DFT results

When interstitial O impurity at the asymmetric Σ75 grain boundary (3 -4 0)/(2 -11 10) of bcc Mo, misorientation angle 52.2° (MLIP stability rank 3/142 (rank 1 most stable), solute coverage 0.67 atoms/nm²) is calculated with r2SCAN meta-GGA (remark: not checked against measurements), the segregation energy from its most stable site in bulk Mo (negative if bound) is -2.74 eV.